Ga₂Al₂SbAs₃ (space group P3m1) was studied in PET-MAD-S 1.6 (machine-learned potential) (remark: doubtful: the cell and its end members may not have kept one structure), where its energy of mixing from GaAlSb2 and GaAlAs2 in the P3m1 structure equals 12.86 meV/atom.